Computed values

crystal  space group  system  functional  remark  result
Ta5C3Sb2  R-3m  -  r2SCAN  -  average volume per atom 14.8 Å3/atom
BaCoZnAl  R3m  -  SevenNet-0 (machine-learned potential)  -  GH 19.99 GPa; modulus of elasticity (Hill average) 52.74 GPa; C11 89.80 GPa; C12 35.76 GPa; C13 32.10 GPa; C33 65.04 GPa
AlNb₄GeC₂  P-6m2, #187  -  HSE06  -  calculated band gap 0.00 eV
CdRh₆Ir  P4/mmm, #123  -  r2SCAN  -  GH 126.8 GPa; modulus of elasticity (Hill average) 324.7 GPa; C11 389.7 GPa; C12 183.8 GPa; C13 179.3 GPa; C33 357.6 GPa
AlAuSe₂  I-42d, #122  same cell size and shape as AgAlSe₂  HSEsol  -  conduction-band effective mass 0.10 m_0
AgIn3As2Te2  P-4m2  +1.5% shear strain between [001] and [100]  r2SCAN  -  mean NN distance 2.701 Å; d_min(Te–first shell) 2.767 Å; maximum first-shell Te–neighbour separation r_max 2.818 Å
GaCl₂  Cm, #8  -  optB88-vdW  -  calculated minimum vertical band gap 3.965 eV
In₄RhLa₂Ge₂  I4/mmm, #139  -  MACE-MPA-0 (machine-learned potential)  -  GH 33.19 GPa; modulus of elasticity (Hill average) 84.63 GPa; C11 106.6 GPa; C12 40.08 GPa; C13 39.85 GPa; C33 111.7 GPa
Mn₂La₂CSi₂  C2/m, #12  same cell size and shape as La₂Mn₂CGe₂  TM  doubtful: the average over energy may be far from the value at the Fermi level itself, and can even change the other way  DOS within ~0.2 eV of EF 0.853 states/eV per atom
C₈H₆I₄  P-1, #2  external pressure of 1.5 GPa  HSE06+D3(BJ)  -  average volume per atom 14.8 Å3/atom
Al₂Ga₂NP₃  P3m1, #156  -  WC  doubtful: it includes the strain energy of another functional's geometry  ΔEf -0.42 eV atom⁻¹
GeZr₃SnO₁₀  R3m, #160  -  HSE06  -  calculated band gap 2.98 eV
C₆N₆O₃  P2₁, #4  -  r2SCANh  -  calculated band gap 3.61 eV
tetragonal GaAgS₂  -  -  HSE06  -  conduction-band effective mass 0.19 m_0
CuCa2GaTe4  I-42m  -  MACE-MPA-0 (machine-learned potential)  -  ΔEf -0.77 eV atom⁻¹
CoAuO₂  P6₃/mmc, #194  under uniaxial strain of -2.25% in the [0001] direction  r2SCAN  -  elastic strain energy 6.763 meV atom⁻¹; uniaxial stress (tension positive) -8.900 GPa